First-principles data

formula & symmetry & case & functional & WF [eV] \\
\hline
Sr$_4$In$_2$Ga & - & (10-11) film, about 14 Å thick, orientation given in the ordered crystal's axes, with lanthanum in place of the outermost strontium & BEEF-vdW & 3.16 \\
HfNb$_6$Mo$_2$ & C2/m, monoclinic & (100) surface, film 9.8 angstroms in thickness & DFT (PBEsol) & 3.93 \\
BaLa$_3$ & P4/mmm, tetragonal & (110) surface, film 10.5 angstroms in thickness & r2SCAN+SOC & 2.44 \\
HfPdCu & - & (110) film, about 7 Å thick, with Mn for the outermost Cu & r2SCAN meta-GGA & 4.47 \\